Calculations on BaIn2Rh (#63) with r²SCAN yield a unscreened plasma energy of free electrons of 3.86 eV, a least unscreened plasma energy over polarisations of 2.98 eV, a lowest plasmon of 10.73 eV, a plasmonic quality −ε1/ε2 at 633 nm of 0.22, a sunlight absorbed by an opaque piece of 43 % and a daylight through a 10 nm film of 36 %. Calculations on AuCoZr4 (#123) with r²SCAN yield a sizes of spin moments (with spin-orbit coupling, Co) of 1.54 μB. With r²SCAN, we obtain for FePdPt2 (#123) a colour CIELAB (L*) of 86, a colour CIELAB (a*) of 1, a colour CIELAB (b*) of 2 and a colour CIELAB (C*) of 2. With r2SCAN+rVV10, we obtain for Cu2GeTe2 (C2/c) an interband ε2 (3 eV) of 15 and an interband ε2 (5 eV) of 9.2. With r2SCAN+rVV10, we obtain for CsPuSe2 (#166) an energy above hull of 0.0 meV/atom, a cohesive energy of 4.30 eV/atom, a density of 6.58 g/cm³ and a formation energy with spin-orbit coupling of -1.810 eV/atom. With r²SCAN, we obtain for Ge3Hf3Ti2 (#193) a quadrupole coupling size (Ti) of 6.36 MHz, a highest NQR line (Ti) of 1.36 MHz, a field gradient Vzz (Ge) of 7.40 ×10²¹ V/m², a field gradient's asymmetry (Ge) of 0.20, a quadrupole coupling size (Ge) of 35.1 MHz and a highest NQR line (Ge) of 5.82 MHz. Calculations on MnPd6Zn3 (#11) with r²SCAN yield a states at the Fermi level of 0.26 per eV per atom. With r²SCAN, we obtain for BeSe2Zn (#8) a nearest neighbours (Be–Se) of 2.22 Å and a nearest neighbours (Zn–Se) of 2.41 Å. Calculations on Ta2GaAl (Cmcm) with r²SCAN yield an interband ε2 (3 eV) of 17 and an interband ε2 (5 eV) of 10. Calculations on FeLiO6Pm2 (#148) with r2SCAN+U yield a formation energy of -2.71 eV per atom. Calculations on B6Nb2V (#191) with r²SCAN yield an absorption of a small sphere in water (400 to 700 nm) of 21 μm²/μm³ and an absorption of a small sphere in water (700 to 1350 nm) of 3.1 μm²/μm³. Calculations on FeH6InK (#149) with r²SCAN yield an electrons per atom (filled shells, In 5p) of 1.7, a band centre from the valence band top (filled shells, In 5p) of -3.94 eV, an electrons per atom (filled shells, H 1s) of 1.2 and a band centre from the valence band top (filled shells, H 1s) of -3.72 eV. Calculations on AgCaLaSi3 (#69) with r²SCAN yield an electrons per atom (filled shells, La 5d) of 2.3, a band centre from the Fermi level (filled shells, La 5d) of -2.27 eV, an electrons per atom (filled shells, La 4f) of 0.1, a band centre from the Fermi level (filled shells, La 4f) of -2.19 eV, an electrons per atom (filled shells, Ag 4d) of 9.7 and a band centre from the Fermi level (filled shells, Ag 4d) of -5.85 eV. With r²SCAN, we obtain for Au2Pt7Sr3 (#166) a calculated band gap of 0.00 eV. With r²SCAN, we obtain for IrLaNiSn2 (#129) a mean Bader charge (La) of 1.57 e, a mean Bader charge (Ni) of -0.71 e, a mean Bader charge (Ir) of -1.07 e and a mean Bader charge (Sn) of 0.10 e. Calculations on Hf2N4Zr (#63) with r²SCAN yield an electron effective mass of 0.42 electron masses.